Calculated properties

With r2SCAN+U, we obtain for Ba2VO4 [P21/c, no. 14] (remark: the magnetic order is undecided) a largest atomic moment of 0.69 μB, a magnetisation of 0.10 T and a lead of parallel spins over the best other order of 0.0 meV per magnetic atom.

With r²SCAN, we obtain for FeCo3Ni3 [R3m, no. 160] a largest atomic moment of 2.86 μB, a magnetisation of 1.60 T, a size of the spin polarisation at Fermi level of 70 % and a lead of parallel spins over the best other order of 17 meV per magnetic atom.

With r2SCAN+U, we obtain for Tutton's salt Tl2Fe(SO4)2·6H2O (remark: the magnetic order is undecided) a largest atomic moment of 3.48 μB, a magnetisation of 0.14 T and a lead of parallel spins over the best other order of 0.0 meV per magnetic atom.

With r2SCAN+U, we obtain for Co3O2F4 [P21/c] a largest atomic moment of 2.80 μB, a magnetisation of 0.00 T and a lead of parallel spins over the best other order of -155 meV per magnetic atom.

With r2SCAN+U, we obtain for Ba8Mn8O23 [Amm2, no. 38] a largest atomic moment of 3.15 μB, a magnetisation of 0.00 T and a lead of parallel spins over the best other order of -70 meV per magnetic atom.

Calculations on CoPt3O6 [Cmmm, no. 65] with r²SCAN yield a largest atomic moment of 2.60 μB, a magnetisation of 0.00 T and a lead of parallel spins over the best other order of -6 meV per magnetic atom.

Calculations on NiVO4 [C2/m, no. 12] with r²SCAN (remark: the magnetic order is undecided) yield a largest atomic moment of 0.90 μB, a magnetisation of 0.18 T and a lead of parallel spins over the best other order of 1 meV per magnetic atom.

With r2SCAN+U, we obtain for Rb4CuSi2O7 [P-1, no. 2] a largest atomic moment of 0.63 μB, a magnetisation of 0.00 T and a lead of parallel spins over the best other order of -1 meV per magnetic atom.

Calculations on γ-cupric molybdate with r2SCAN+U (remark: the magnetic order is undecided) yield a largest atomic moment of 0.73 μB, a magnetisation of 0.00 T and a lead of parallel spins over the best other order of -18 meV per magnetic atom.

With r2SCAN+rVV10, we obtain for OsBr2F2 [Cmmm, no. 65] a largest atomic moment of 0.91 μB, a magnetisation of 0.00 T and a lead of parallel spins over the best other order of -44 meV per magnetic atom.

Calculations on Cu3VO6 [Cmc21, no. 36] with r2SCAN+U yield a largest atomic moment of 0.70 μB, a magnetisation of 0.00 T and a lead of parallel spins over the best other order of -1 meV per magnetic atom.

Calculations on Fe7Sb10O18Br8 [P-1, no. 2] with r2SCAN+U+rVV10 (remark: the magnetic order is undecided) yield a largest atomic moment of 3.43 μB, a magnetisation of 0.17 T and a lead of parallel spins over the best other order of -3 meV per magnetic atom.

With r²SCAN, we obtain for TiFe14Ga [Cmmm, no. 65] a largest atomic moment of 2.82 μB, a magnetisation of 2.07 T and a size of the spin polarisation at Fermi level of 28 %.

Calculations on ε-tetramanganese nitride with r²SCAN yield a largest atomic moment of 4.25 μB, a magnetisation of 1.08 T, a size of the spin polarisation at Fermi level of 19 % and a lead of parallel spins over the best other order of -172 meV per magnetic atom. Experimentally, it has an ordered moment of 3.53 μB (antiperovskite, powder, for Mn, 300 K, corner site Mn(I), neutron diffraction) and a saturation magnetisation of 0.23 T (cubic, 298 K).

With HSE06, we obtain for Ag2F5 [P-1, no. 2] a largest atomic moment of 0.58 μB and a magnetisation of 0.00 T.

Calculations on NbVSnC [P-3m1, no. 164] with r²SCAN (remark: the magnetic order is undecided) yield a largest atomic moment of 0.36 μB, a magnetisation of 0.00 T, a size of the spin polarisation at Fermi level of 0.00 % and a lead of parallel spins over the best other order of -1 meV per magnetic atom.

Calculations on Mn7Co [Im-3m] with r²SCAN yield a largest atomic moment of 3.70 μB, a magnetisation of 0.60 T, a size of the spin polarisation at Fermi level of 19 % and a lead of parallel spins over the best other order of -199 meV per magnetic atom.

With r²SCAN, we obtain for LiTiO2 [I41/amd, no. 141] a largest atomic moment of 0.29 μB, a magnetisation of 0.00 T, a size of the spin polarisation at Fermi level of 0.00 % and a lead of parallel spins over the best other order of -5 meV per magnetic atom.

Calculations on CaV2O5 [Pmmn, no. 59] with r2SCAN+U yield a largest atomic moment of 0.71 μB, a magnetisation of 0.00 T and a lead of parallel spins over the best other order of -14.7 meV per magnetic atom.

Calculations on FeCo3Al2 [P-3m1, no. 164] with r²SCAN yield a largest atomic moment of 2.90 μB, a magnetisation of 0.88 T, a size of the spin polarisation at Fermi level of 28 % and a lead of parallel spins over the best other order of 59 meV per magnetic atom.

Calculations on Fe5Co3 [Pn-3m, no. 224] with r²SCAN yield a largest atomic moment of 2.89 μB, a magnetisation of 2.45 T, a size of the spin polarisation at Fermi level of 37 % and a lead of parallel spins over the best other order of 178 meV per magnetic atom.

With r²SCAN, we obtain for Co5Ga4Ge [P4/mmm, no. 123] (remark: the magnetic order is undecided) a largest atomic moment of 0.93 μB, a magnetisation of 0.11 T, a size of the spin polarisation at Fermi level of 10 % and a lead of parallel spins over the best other order of -12 meV per magnetic atom.

With r²SCAN, we obtain for Fe3Ni2 [P4/mmm, no. 123] a largest atomic moment of 2.94 μB, a magnetisation of 2.01 T, a size of the spin polarisation at Fermi level of 59 % and a lead of parallel spins over the best other order of 24 meV per magnetic atom. Experimentally, Fe0.6Ni0.4 (alloy, Fm-3m) has an ordered moment of 2.44 μB (polycrystal, for Fe, 298 K, disordered, neutron scattering). Experimentally, Fe0.6Ni0.4 (alloy, L1_0, P4/mmm) has a saturation magnetisation of 1.847 T (film, partially ordered, alternate monolayer deposition).

Calculations on Ti4Sn [P21/m, no. 11] with r²SCAN (remark: the magnetic order is undecided) yield a largest atomic moment of 0.94 μB, a magnetisation of 0.10 T and a size of the spin polarisation at Fermi level of 19 %.

Calculations on Hf3Ti2Ga3 [P63/mcm, no. 193] with r²SCAN (remark: the magnetic order is undecided) yield a largest atomic moment of 0.56 μB, a magnetisation of 0.13 T, a size of the spin polarisation at Fermi level of 33 % and a lead of parallel spins over the best other order of 1 meV per magnetic atom.

With r²SCAN, we obtain for Co3CuN [Pm-3m, no. 221] a largest atomic moment of 1.57 μB, a magnetisation of 1.11 T, a size of the spin polarisation at Fermi level of 50 % and a lead of parallel spins over the best other order of 78 meV per magnetic atom.

Calculations on Fe5B6 [Cmmm, no. 65] with r²SCAN yield a largest atomic moment of 1.90 μB, a magnetisation of 1.22 T, a size of the spin polarisation at Fermi level of 45 % and a lead of parallel spins over the best other order of 7 meV per magnetic atom.

With r2SCAN+U, we obtain for Li3V5O10 [P-1, no. 2] a largest atomic moment of 1.48 μB, a magnetisation of 0.00 T and a lead of parallel spins over the best other order of -17 meV per magnetic atom.

With r2SCAN+U, we obtain for Ba2La2Cu2Ti2O11 [P4/mmm, no. 123] a largest atomic moment of 0.59 μB, a magnetisation of 0.00 T and a lead of parallel spins over the best other order of -165 meV per magnetic atom.

Calculations on NiV9O15 [P-1, no. 2] with r2SCAN+U (remark: the magnetic order is undecided) yield a largest atomic moment of 1.63 μB, a magnetisation of 0.69 T, a size of the spin polarisation at Fermi level of 100 % and a lead of parallel spins over the best other order of -13 meV per magnetic atom.

With r²SCAN, we obtain for CaCo2H6 [Pmma, no. 51] a largest atomic moment of 1.36 μB, a magnetisation of 0.00 T, a size of the spin polarisation at Fermi level of 0.00 % and a lead of parallel spins over the best other order of -10 meV per magnetic atom.

Calculations on BiNiO4 [I41md, no. 109] with HSE06 yield a largest atomic moment of 1.00 μB, a magnetisation of 0.17 T and a lead of parallel spins over the best other order of 12 meV per magnetic atom.